Calculated properties

Task: estimate the PBE0-1/3 result for a Si substitutional on Ga in GaCrF4 [C2/c, no. 15] (1 in 6).
Answer: theoretical energy of the lowest unoccupied state relative to the highest occupied state 3.428 eV, total spin moment m_s of the cell 19 μ_B and maximum spin magnetic moment on a single atom 3.331 μ_B